G0W0@r2SCAN, with spin-orbit coupling where it matters, averaged at 300 K, over all directions gives Ag2HgSnTe2S2 in C2 a mean electron mass by G0W0 of 0.08 mₑ. HSE06 gives Na2BaGeTe4 in I-42m a net magnetic moment of 0.0 μB per atom.